Calculated properties

Mg2LaBiO6 in R3
functional: MACE-MPA-0 (machine-learned potential)
C44: 50.00 GPa
Poisson's ratio (Hill): 0.279
vL (polycrystal): 5.240 km/s
aggregate shear-wave velocity VS: 2.902 km/s
Debye temperature (elastic): 408.1 K

SnSi7C2 in Cm, +1.6% biaxial strain in the (001) plane
functional: r²SCAN
mean density of states in a window of roughly ±0.2 eV centred on EF: 0.026 states/eV per atom
total energy per atom referenced to zero strain: 6.264 meV per atom
average in-plane normal stress (+ tensile, − compressive): 3.655 GPa

monoclinic ordered Hf1.5Ti0.5O in C2/m, #12
functional: LDA
mean density of states in a window of roughly ±0.4 eV centred on EF: 0.451 states/eV per atom

trigonal Nb3MoSe2Te6 in P3m1, #156, -1% strain applied along the [1-100] axis
functional: r2SCAN+rVV10
theoretical bandgap: 0.00 eV

Ni3Pt9Al4 in Amm2
functional: SevenNet-l3i5 (machine-learned potential)
bulk modulus: 209 GPa

monoclinic C2As2F12N2Te4 in P21/c, #14, pressurized to 2 GPa
functional: HSE06+D3(BJ)
remark: without LO-TO splitting
ω_max(Γ): 2462 cm⁻¹

cubic PtAg3 in Pm-3m, #221
functional: EAM (force field)
Debye temperature (elastic): 240.8 K

monoclinic CuSnGeO5 in C2/c, #15, in the CdSnGeO5 lattice
functional: HSE06
total magnetic moment per atom: 0.12 μB/atom

Sr2Bi2S7 in Imma
functional: MS0
mean density of states in a window of roughly ±0.4 eV centred on EF: 0.253 states/eV per atom

orthorhombic LaFeSe3 in Pnma, #62, spins antiparallel between neighbouring (010) planes
functional: PBEsol
atomic volume: 21.5 Å³ per atom

orthorhombic Ni3Zn3Ga2 in Pmmm, #47
functional: vdW-DF3-opt1
mean density of states in a window of roughly ±0.2 eV centred on EF: 0.446 states/eV per atom

tetragonal Ga2Al2NAs3 in P-4m2, #115
functional: HSE06
theoretical direct band gap: 1.185 eV
median energy of optical transitions: 5.291 eV

hexagonal AlB2 in P6/mmm, #191, +2% strain applied along the [11-20] axis
functional: WC
mean density of states in a window of roughly ±0.2 eV centred on EF: 0.124 states/eV per atom

orthorhombic CsRbMnF5 in Pmmm, #47
functional: SevenNet-l3i5 (machine-learned potential)
atomic volume: 21.6 Å³ per atom

tetragonal LaMnAl6 in P4/mmm, #123, spins antiparallel between neighbouring (001) planes
functional: MS-B86bl
total magnetic moment per atom: 0.00 μB/atom

hexagonal BaAuSn in P63/mmc, #194
functional: LDA (VWN)
remark: doubtful: it includes the strain energy of another functional's geometry
ΔE relative to P-6m2: 22.40 meV per atom